Computed values

compound, symmetry, system, method, remark, result
RaZrO3, Pm-3m, -, r²SCAN, without LO-TO splitting, highest zone-center phonon frequency 452 cm⁻¹
SrCa2Pt2Zn2P4, "P-3m1, No. 164", -, r²SCAN, -, net magnetic moment 0.0 μB per atom
Na6SrCaFe4(PO4)6, "R-3, No. 148", -, r2SCAN+U, -, lowest optical vibration 51 cm⁻¹
Co2TiO6, "P2_1/c, No. 14", -, r²SCAN, -, formation energy -1.8 eV per atom
FeNiPtCu(100) surface, "Pmmm, No. 47", -, r²SCAN, -, surface energy 2.1 J/m²
LaMgIO6, "P312, No. 149", -, HSE, -, calculated least direct gap 5.14 eV; calculated band gap with spin-orbit coupling 4.99 eV; density 5.29 g/cm³; energy above competing phases -86 meV/atom
Sc7Zn2B10, "Cmmm, No. 65", spin-orbit: if heavy, "phonons alone in r2SCAN, at 300 K", -, "phonon-limited resistivity at 300 K 21.79 μΩ cm; mean free path of electrons at 300 K in r2SCAN, with any correction for spin-orbit coupling 7.0 nm"
HgMo3S6(0001) surface, "P6_322, No. 182", -, r2SCAN+rVV10, -, surface energy 0.1 J/m²
LiTe3(110) surface, "Im-3m, No. 229", -, r2SCAN+rVV10, -, work function 5.0 eV
Li15Mg9Pd11AgSn12, "P3m1, No. 156", -, GGA-PBEsol, -, formation energy -0.6 eV per atom
RuPS, P21/c, -, r2SCAN+rVV10, -, volume 15 Å³ per atom
Y4Rh3PtSbTe3, "R3m, No. 160", temperature: 300, "Boltzmann equation in PET-MAD, on a structure that the potential relaxed and DFT didn't", -, "mean lattice thermal conductivity at 300 K by the Boltzmann equation in a learned potential 2.07 W/(m K); lattice thermal conductivity in its best direction at 300 K by the Boltzmann equation in a learned potential 2.36 W/(m K); lattice thermal conductivity in its worst direction at 300 K by the Boltzmann equation in a learned potential 1.93 W/(m K); ratio of the best direction's lattice thermal conductivity to the worst's at 300 K by the Boltzmann equation in a learned potential 1.22; mean lattice thermal conductivity with one isotope of each element at 300 K by the Boltzmann equation in a learned potential 2.08 W/(m K); mean width of the phonons, as a share of their frequency, at 300 K by the Boltzmann equation in a learned potential 1.47 %"
CaZn2Al2, "I4/mmm, No. 139", -, r²SCAN, -, resistivity at 300 K 9 μΩ cm
RbNaMgBr2Cl2, "P2_1/c, No. 14", -, Boltzmann equation in r2SCAN, -, "mean width of the phonons, as a share of their frequency, at 300 K by the Boltzmann equation in r2SCAN 14.57 %"
Sc3SiSe2, "Immm, No. 71", spin-orbit: if heavy, r²SCAN, -, "resistivity at 300 K of a square wire 8 nm wide in r2SCAN, with any correction for spin-orbit coupling 28.7 μΩ cm"
hexagonal FeSn, -, -, r²SCAN, -, bulk modulus 95 GPa